Computed values

r2SCAN+D3(BJ)-ATM run on scheelite-type SrMoO4, hydrogen substituting for oxygen, 6.25% H doping finished: net spin magnetization integrated over the cell = 1 μ_B
r2SCAN+rVV10 run on PbCd3S4 [Cm, No. 8], chlorine substituting for sulfur (next to 3 Cd), sublattice concentration 1/16 (remark: doubtful: it includes the strain energy of another functional's geometry) finished: substitution energy = 0.42 eV